Computed values

## (11-20) In3Al2P3As2 surface [R3m], 8.2 Å film
PBEsol results
mean distance to the nearest neighbour: 2.443 Å
distance between the film's outermost nuclei: 7.164 Å
shortest distance between two atoms: 2.330 Å

## (100) Al3PAs2 surface [I-4m2], 5.9 Å film
PBEsol results
mean distance to the nearest neighbour: 2.403 Å
distance between the film's outermost nuclei: 4.478 Å
shortest distance between two atoms: 2.349 Å

## PtSTe [P63mc], ultrathin sheet, 2 layers
PBE+D3(BJ) results
mean distance to the nearest neighbour: 2.545 Å
height between the outermost atoms: 8.508 Å
mean spacing of the layers: 5.462 Å

## 1T-SnSe2 [P-3m1], ultrathin sheet, 5 layers
PBE+D3(BJ) results
mean distance to the nearest neighbour: 2.731 Å
height between the outermost atoms: 27.26 Å
mean spacing of the layers: 6.016 Å

## Si3N4, (0001) slab, about 7 Å thick, with As for the outermost N
PBEsol results
mean distance to the nearest neighbour: 1.789 Å
height between the outermost atoms: 8.262 Å
distance from a replaced site to the nearest atom of the rest of the film: 2.813 Å

## Mg3SSeTe [P3m1], (11-20) surface, 4.3 Å film
PBE results
mean distance to the nearest neighbour: 2.484 Å
distance between the film's outermost nuclei: 3.083 Å
shortest distance between two atoms: 2.377 Å

## α-TiCl3, ultrathin sheet, 2 layers
r2SCAN+D3(BJ) results
mean distance to the nearest neighbour: 2.417 Å
height between the outermost atoms: 8.630 Å
mean spacing of the layers: 5.851 Å

## (100) α-CdSO4 surface, 6.6 Å film
PBE results
mean distance to the nearest neighbour: 1.618 Å
distance between the film's outermost nuclei: 5.619 Å
shortest distance between two atoms: 1.486 Å

## (100) NaFeAs surface [P4/nmm], 5.9 Å film
PBE results
remark: doubtful
mean distance to the nearest neighbour: 2.522 Å
distance between the film's outermost nuclei: 4.875 Å
shortest distance between two atoms: 2.272 Å

## (111) B32 LiZn surface, 14.2 Å film
PBE results
mean distance to the nearest neighbour: 2.629 Å
distance between the film's outermost nuclei: 13.46 Å
shortest distance between two atoms: 2.571 Å

## (100) CoAuGe2 surface [Pmn21], 7.3 Å film
PBE results
mean distance to the nearest neighbour: 2.388 Å
distance between the film's outermost nuclei: 5.972 Å
shortest distance between two atoms: 2.289 Å

## HfSe2 [P63/mmc], ultrathin sheet, 4 layers
PBE+D3(BJ) results
mean distance to the nearest neighbour: 2.690 Å
height between the outermost atoms: 22.63 Å
mean spacing of the layers: 6.420 Å

## (001) B1 InAs surface, 11.5 Å film
PBE results
mean distance to the nearest neighbour: 2.806 Å
distance between the film's outermost nuclei: 8.742 Å
shortest distance between two atoms: 2.798 Å

## (11-20) CdZnSSe surface [R3m], 8.1 Å film
PBEsol results
mean distance to the nearest neighbour: 2.360 Å
distance between the film's outermost nuclei: 6.533 Å
shortest distance between two atoms: 2.251 Å

## (001) RuO2 surface [P42/mnm], 9.3 Å film
PBEsol results
mean distance to the nearest neighbour: 1.887 Å
distance between the film's outermost nuclei: 7.583 Å
shortest distance between two atoms: 1.821 Å

## 2H-WSSe, ultrathin sheet, 1 layer
r2SCAN+D3(BJ) results
mean distance to the nearest neighbour: 2.451 Å
height between the outermost atoms: 3.228 Å
lattice constant a: 3.236 Å